Calculated properties

Formula; Case; Method; Remark; Polar displacement at the film center normalized to the bulk value (along the bulk polar direction) [%]; in-plane cation–anion polar displacement magnitude δ_∥ at the film center [angstrom]; Polar shift of the cation sublattice against the anion sublattice at the slab center, toward the positive face [angstrom]
unsupported (011) nanosheet comprising 8 cationic layers of orthorhombic Pca21-HfO₂; c-axis polarization, per 37 Å² cell: 1 extra Cl⁻ on the positive side, 1 extra H⁺ on the negative side; r2SCAN+rVV10; not checked against measurements; 106; 0.216; 0.217